N12-SX predicts that tetragonal TlInSeCl6 (I-4, tetragonal) has a calculated smallest direct gap of 3.216 eV.

hybrid DFT (HSE06) gives RbNaZn2Sb2 (P-3m1) (on the lattice of RbNaZn2As2) a calculated smallest direct gap of 1.210 eV.

rVV10 predicts that rhombohedral TiAs2S6 (R3, rhombohedral) (-1.5% biaxial strain in the (0001) plane) has a calculated smallest direct gap of 1.178 eV.

MGGAC predicts that rhombohedral InGaSSe (R3m, rhombohedral) has a calculated smallest direct gap of 1.780 eV.

hybrid DFT (HSE06) gives rhombohedral BSiSbN4 (R3, rhombohedral) a calculated smallest direct gap of 4.325 eV and a hole mass (harmonic mean over directions) of 1.495 m_e.

hybrid DFT (HSE06) predicts that monoclinic AgCuGa2S2Te2 (C2, monoclinic) (on the lattice of AgCuIn2S2Te2) has a calculated smallest direct gap of 0.974 eV.

DFT (r2SCAN) gives orthorhombic Al2O3 (aluminium oxide) (Cmc21, orthorhombic) (+3% biaxial strain in the (001) plane) a calculated smallest direct gap of 4.722 eV. When unstrained Al2O3 (corundum, R-3c) is measured, the band gap is 9.1 eV (300 K, normal-incidence specular reflectance).

BEEF-vdW predicts that monoclinic Bi2ScO4F (C2/m, monoclinic) has a calculated smallest direct gap of 2.883 eV.